DFT results

Q: What does r2SCAN+rVV10 give for the reaction 1/2 O2(g) → O(surface) on clean ZrN(100) surface after uptake of 9.5 O atoms/nm² (periodic surface cell, 0.84 nm² in area) (remark: not checked against measurements; a rebuilt layer, which a real surface needn't reach; the slab may be too thin)?
A: The mean reaction energy (from zero up to this coverage) is -4.22 eV and the mean reaction energy (from 7.2 per nm² up to this coverage) is -3.78 eV.

Q: What does RPBE//r2SCAN+rVV10 give for the reaction HF(g) → F(surface) + 1/2 H2(g) on clean GaAs(110) surface after uptake of 22.2 F atoms/nm² (periodic surface cell, 1.35 nm² in area) (remark: r2SCAN+rVV10 missed its lab check on metals; a rebuilt layer, which a real surface needn't reach)?
A: The mean reaction energy (from zero up to this coverage) is -0.22 eV.

Q: What does rev-vdW-DF2//r2SCAN+rVV10 give for the reaction HI(g) → I(surface) + 1/2 H2(g) on initially bare W(110), after adsorbing 4.7 I per nm² (0.85 nm² cell) (remark: r2SCAN+rVV10 missed its lab check)?
A: The mean reaction energy (from zero up to this coverage) is -2.47 eV.

Q: What does rev-vdW-DF2//r2SCAN+rVV10 give for the reaction O(surface) + F2(g) → 2 F(surface) + 1/2 O2(g) on hexagonal La₂O₃(0001), initially bare, with 7.5 O per nm² each replaced by 2 F (periodic surface cell, 1.20 nm² in area) (remark: not checked against measurements; a rebuilt layer, which a real surface needn't reach)?
A: The mean reaction energy (from zero up to this coverage) is -6.15 eV.

Task: estimate the r2SCAN+rVV10 result for the reaction HCl(g) → HCl(surface, split or whole) on HCl-covered Ge(110):H (one H atop each top-layer Ge atom, 4.4 adsorbed HCl per nm²) (periodic surface cell, 1.36 nm² in area) (remark: this method missed its lab check on metals; a rebuilt layer, which a real surface needn't reach).
Answer: mean reaction energy (from zero up to this coverage) -0.29 eV and mean reaction energy (from 2.9 per nm² up to this coverage) -0.27 eV

Task: estimate the rev-vdW-DF2//r2SCAN+rVV10 result for the reaction HI(g) → I(surface) + 1/2 H2(g) on originally adsorbate-free Si(100) with buckled dimer rows in p(2×2) order, with 13.5 I nm⁻² added by adsorption (periodic surface cell, 1.18 nm² in area) (remark: r2SCAN+rVV10 missed its lab check on metals; a rebuilt layer, which a real surface needn't reach).
Answer: mean reaction energy (from zero up to this coverage) -0.96 eV

Q: What does r2SCAN+rVV10 give for the reaction H(g) → H(surface) on diamond(111), with one H on each top C atom, after adsorbing 13.7 H per nm² (periodic surface cell, 0.88 nm² in area) (remark: this method missed its lab check on metals; a rebuilt layer, which a real surface needn't reach)?
A: The mean reaction energy (from zero up to this coverage) is -2.21 eV.

Task: estimate the HSE06//r2SCAN+rVV10 result for the reaction N(surface) + 3 HF(g) → 3 F(surface) + NH3(g) on initially clean GaN(101̄0) with 1.0 nm⁻² of N replaced, each by 3 F (periodic surface cell, 0.99 nm² in area) (remark: not checked against measurements).
Answer: mean reaction energy (from zero up to this coverage) -3.98 eV

Q: What does r2SCAN+rVV10 give for the reaction HF(g) → F(surface) + 1/2 H2(g) on initially bare Rh(111), after adsorbing 16.1 F per nm² (0.75 nm² cell) (remark: this method missed its lab check; a rebuilt layer, which a real surface needn't reach; r2SCAN+rVV10's magnetism here may be an artefact)?
A: The mean reaction energy (from zero up to this coverage) is 0.35 eV.

Task: estimate the HSE06//r2SCAN+rVV10 result for the reaction H(surface) + 1/2 Cl2(g) → Cl(surface) + 1/2 H2(g) on 4H-SiC(0001̄) surface with every top-layer C capped by one H, after 9.2 H per nm² are exchanged for Cl (periodic surface cell, 0.98 nm² in area) (remark: r2SCAN+rVV10 missed its lab check on metals; a rebuilt layer, which a real surface needn't reach; on the hexagonally stacked one of this polytype's two terraces).
Answer: mean reaction energy (from zero up to this coverage) 0.26 eV

Q: What does rev-vdW-DF2//r2SCAN+rVV10 give for the reaction O(surface) + Cl2(g) → 2 Cl(surface) + 1/2 O2(g) on GeO₂(110) (rutile, initially clean) following 1:2 O-to-Cl exchange of 1.9 O/nm² (periodic surface cell, 1.07 nm² in area) (remark: not checked against measurements; sensitive to the slab's thickness)?
A: The mean reaction energy (from zero up to this coverage) is -0.37 eV.

Task: estimate the RPBE//r2SCAN+rVV10 result for the reaction S(g) → S(surface) on Nb(110) surface carrying 13.0 adsorbed sulfur atoms per nm², with no termination before adsorption (periodic surface cell, 0.92 nm² in area) (remark: r2SCAN+rVV10 missed its lab check; a rebuilt layer, which a real surface needn't reach).
Answer: mean reaction energy (from zero up to this coverage) -5.10 eV

Task: estimate the rev-vdW-DF2//r2SCAN+rVV10 result for the reaction HCl(g) → HCl(surface, split or whole) on hydroxylated α-Al2O3(1-102), with 4.1 terminal OH and 4.1 bridging OH per nm², after adsorbing 1.6 HCl per nm² (periodic surface cell, 1.22 nm² in area) (remark: not checked against measurements; the starting surface has a lower form).
Answer: mean reaction energy (from zero up to this coverage) -2.06 eV and mean reaction energy (from 0.8 per nm² up to this coverage) -2.06 eV

Q: What does rev-vdW-DF2//r2SCAN+rVV10 give for the reaction Cl(g) → Cl(surface) on Au(100) surface carrying 17.8 adsorbed chlorine atoms per nm², with no termination before adsorption (periodic surface cell, 1.34 nm² in area) (remark: r2SCAN+rVV10 missed its lab check; a lower structure may exist; a rebuilt layer, which a real surface needn't reach)?
A: The mean reaction energy (from zero up to this coverage) is -2.11 eV.